DFT-HSE06 run on LiLaO2 (P4/nmm) finished: hole effective mass mh* harmonically averaged over directions = 1.675 m_e
DFT-r2SCAN run on Fr2Na3Br5(100) surface (C2/m), 13.2 Å thin film finished: CBM depth below vacuum = 1.34 eV
DFT-r2SCAN run on B2 PdIn, antimony on the palladium site, 1-in-16 replacement finished: density of electronic states g(E) within roughly 0.4 eV on either side of the Fermi level = 0.317 states/eV per atom
DFT-r2SCAN run on Al4BN4P (Cm) finished: density of electronic states g(E) within roughly 0.4 eV on either side of the Fermi level = 0.084 states/eV per atom